Simulation summary

- Ni3CoPd2Ir2Si4 (Fmm2), C2 atomic arrangement: SevenNet-0 (machine-learned potential) average volume per atom 12.6 Å³ per atom
- Pt2SnZrSe8 (P1), (001) in-plane biaxial strain of +2%: rev-vdW-DF2 average volume per atom 24.5 Å³ per atom
- BiNaK2 (P6_3/mmc): PET-MAD-S 1.6 (machine-learned potential) average volume per atom 39.8 Å³ per atom
- Pt2Ni2Ru3Rh (I4mm): SevenNet-0 (machine-learned potential) average volume per atom 13.8 Å³ per atom